{"compound": "ThSbTe", "space_group": "Immm", "system": "wavelength: 633, thickness: 10", "method": "PBE, for the best-conducting or the mean polarisation", "energy of the lowest plasmon for the best-conducting or the mean polarisation [eV]": 1.48}